Calculated properties

Task: estimate the r2SCAN result for LaY5Ag4 (P4/mmm).
Answer: calculated band-gap energy 0.00 eV

Task: estimate the HSE06 result for rhombohedral Rb₄LaAc₃S₈ (No. 166).
Answer: calculated SOC-corrected band gap 3.56 eV

Q: What does r2SCAN give for monoclinic Ba₃Ag₄Ge₂ (No. 12) (remark: metallic, and in good metals electrons carry most of the heat)?
A: The bulk modulus divided by modulus of rigidity is 2.64, the longitudinal wave velocity is 3.19 km s⁻¹, the shear sound velocity is 1.60 km s⁻¹, the average acoustic velocity is 1.79 km s⁻¹, the θ_D is 173 K and the minimal lattice thermal conductivity (k_min) is 0.37 W m⁻¹ K⁻¹.

Q: What does r2SCAN+rVV10 give for monoclinic Ba₆PdAs₂N (No. 14)?
A: The magnetic polarization J is 0.034 T and the spin polarization at E_F is 78 %.

Q: What does r2SCAN+rVV10 shifted to the HSE06 gap give for orthorhombic RbLi₂Br₃ (No. 71)?
A: The direct-transition absorption onset at α = 1 × 10⁴ cm⁻¹ is 5.63 eV, the calculated absorption onset energy minus bandgap is 0.12 eV, the direct-transition absorption onset at α = 10 × 10⁴ cm⁻¹ is 6.61 eV, the α_dir(589 nm) is 0.00 per μm and the photovoltaic efficiency limit of a 0.5 μm film from direct optical transitions is 0.0 %.

Q: What does r2SCAN+U+rVV10 shifted to the HSE06 gap give for VRe2O9 (Cmc21)?
A: The direct-transition absorption onset at α = 1 × 10⁴ cm⁻¹ is 3.27 eV, the calculated absorption onset energy minus bandgap is 0.00 eV, the direct-transition absorption onset at α = 10 × 10⁴ cm⁻¹ is 3.38 eV, the α_dir(589 nm) is 0.00 per μm and the photovoltaic efficiency limit of a 0.5 μm film from direct optical transitions is 2.4 %.

Task: estimate the r2SCAN+U+rVV10 result for TlBiNiCl6 (P312).
Answer: Ni–Cl nearest-neighbor distance 2.43 angstrom, Bi–Cl nearest-neighbor distance 2.72 angstrom and Tl–Cl nearest-neighbor distance 3.14 angstrom

Q: What does r2SCAN+rVV10 give for triclinic C₁₆H₁₈N₄Na₂O₁₂V₂ (No. 2)?
A: The bulk modulus B_0 is 18 GPa.

Q: What does r2SCAN give for cuprostibite (Cu₂Sb)?
A: The reflectivity for light of wavelength 450 nm is 58 %, the reflectivity for light of wavelength 550 nm is 52 %, the reflectivity for light of wavelength 633 nm is 41 % and the reflectivity for light of wavelength 650 nm is 43 %.

Task: estimate the r2SCAN result for NiPtGa (P63/mmc).
Answer: calculated SOC-corrected band gap 0.00 eV

Task: estimate the r2SCAN result for tetragonal MnPt₁₂Ga₃ (No. 123).
Answer: Bader partial charge averaged over Mn sites 1.13 e, Bader partial charge averaged over Pt sites -0.34 e and Bader partial charge averaged over Ga sites 1.00 e

Q: What does r2SCAN give for AgAuZn14 (Amm2)?
A: The width of the hyperbolic region is 0.00 eV and the average interband contribution to Im(ε) in the 800–2500 nm range is 61.

Q: What does r2SCAN+U give for monoclinic ZnCoTe₃O₈ (No. 5)?
A: The m*_h,b is 4.9 m_0 and the effective hole mass parallel to a is 9.1 m_0.

Q: What does r2SCAN+rVV10 give for RbK2GeSe3 (C2/m)?
A: The valence-band separation E_v1 − E_v2 is 0.05 eV.

Task: estimate the r2SCAN shifted to the HSE06 gap result for Ba2AuO3 (Cmcm).
Answer: long-wavelength refractive index 2.19, ion-clamped dielectric constant 4.80, n(589 nm) 2.29, long-wavelength refractive-index anisotropy 0.103, birefringence at a wavelength of 589 nm 0.095 and Abbe number V_d 16

Task: estimate the r2SCAN+U result for monoclinic BaFe₂(P₂O₇)₂ (No. 15).
Answer: Bader partial charge averaged over Ba sites 1.71 e, Bader partial charge averaged over Fe sites 2.09 e, Bader partial charge averaged over P sites 3.88 e and Bader partial charge averaged over O sites -1.53 e

Task: estimate the r2SCAN result for orthorhombic HfZr₂Ir₂PdAl₃ (No. 38).
Answer: DOS at E_F with SOC 0.44 per eV per atom

Task: estimate the r2SCAN result for CaRh4Sb12 (Im-3).
Answer: Rh–Sb nearest-neighbor distance 2.64 angstrom and Ca–Sb nearest-neighbor distance 3.49 angstrom

Task: estimate the r2SCAN result for monoclinic La₈Zn₂Ge (No. 12).
Answer: bulk resistivity times mean free path along the axis where the product is largest 32.6 ×10⁻¹⁶ Ω m²

Task: estimate the r2SCAN+rVV10 result for TaP4S5Cl5 (P-1).
Answer: electron DOS effective mass 6.8 m_0, N_C (300 K) 4.4e+20 per cm³, energy separation to the next conduction band 0.02 eV, effective mass of holes 3.7 m_0, m*_DOS,h 6.1 m_0 and effective density of states at the valence band edge at 300 K 3.8e+20 per cm³

Task: estimate the r2SCAN+U result for Ba2ErCu3O6 (P4/mmm).
Answer: maximum sphere-projected spin moment m_s without 4f moments 0.59 μ_B

Task: estimate the r2SCAN result for orthorhombic Ca₃IrN₃ (No. 63).
Answer: elastic modulus c44 55.2 GPa, elastic modulus c55 48.7 GPa and elastic modulus c66 44.2 GPa

Q: What does r2SCAN give for orthorhombic La₃Ge₇ (No. 65)?
A: The bulk resistivity times mean free path along the axis where the product is largest is 41.9 ×10⁻¹⁶ Ω m².

Task: estimate the r2SCAN+rVV10 result for C5H2AgN5 (Pna21).
Answer: average Bader volume of Ag 20.8 Å^3, average Bader volume of C 7.6 Å^3, average Bader volume of N 15.4 Å^3 and average Bader volume of H 3.0 Å^3

Task: estimate the r2SCAN+U result for monoclinic ZnV₃O(PO₄)₃ (No. 4).
Answer: EFG V_zz (Zn) -2.54 ×10²¹ V/m², η of the EFG at Zn 0.50, modulus of the zinc nuclear quadrupole coupling e²Qq/h 7.51 MHz and highest ν_NQR(Zn) 2.15 MHz

Task: estimate the r2SCAN+U result for MgFeVMo3O14 (P21).
Answer: Fe 3d electron count per atom (filled states) 5.6, iron 3d band centre (filled states only, valence band top at zero) -5.57 eV, V 3d electron count per atom (filled states) 2.9, vanadium 3d band centre (filled states only, valence band top at zero) -2.65 eV, Mo 4d electron count per atom (filled states) 3.3 and molybdenum 4d band centre (filled states only, valence band top at zero) -4.13 eV

Q: What does r2SCAN give for cubic NiAlP (No. 216)?
A: The interband ε_2 at 3 eV is 20 and the interband ε_2 at 5 eV is 9.6.

Task: estimate the r2SCAN+rVV10 result for tetragonal AgGaSe₂ (No. 115).
Answer: bulk modulus B_0 61 GPa
In the lab, AgGaSe2 (chalcopyrite, I-42d) shows a bulk modulus of 54.8 GPa.

Q: What does r2SCAN+rVV10 give for orthorhombic Gd(OH)₂Cl (No. 62)?
A: The ΔE_f is -2.32 eV/atom.

Q: What does r2SCAN give for LaZnSn (P-6m2)?
A: The Drude plasma energy ħΩ_p is 2.41 eV, the root-mean-square Fermi velocity is 2.94 ×10⁵ m/s, the resistivity–mean free path product (ρλ) is 28.9 ×10⁻¹⁶ Ω m², the plasma frequency along the direction where it is lowest is 1.28 eV, the maximum plasma frequency is 2.81 eV and the ρλ along the most favorable axis is 21.4 ×10⁻¹⁶ Ω m².

Task: estimate the r2SCAN result for monoclinic LiBa₂NpO₆ (No. 12).
Answer: Np–O nearest-neighbor distance 2.01 angstrom, Li–O nearest-neighbor distance 2.18 angstrom and Ba–O nearest-neighbor distance 2.82 angstrom

Task: estimate the r2SCAN+rVV10 result for TaWSeS3 (Pm) (remark: metallic, and in good metals electrons carry most of the heat).
Answer: bulk modulus divided by modulus of rigidity 1.53, longitudinal wave velocity 3.68 km s⁻¹, shear sound velocity 2.18 km s⁻¹, average acoustic velocity 2.41 km s⁻¹, θ_D 267 K and minimal lattice thermal conductivity (k_min) 0.62 W m⁻¹ K⁻¹